## Au₃Ag₄In₅ (Cm, #8)
SevenNet-0 (machine-learned potential) results
volume: 21.1 Å^3/atom